Simulation summary

Crystal & Space group & Theory & Calculated bandgap [eV] \\
\hline
SnSi$_{3}$O$_{8}$ & No. 12 & HSE06@PBE & 5.4 \\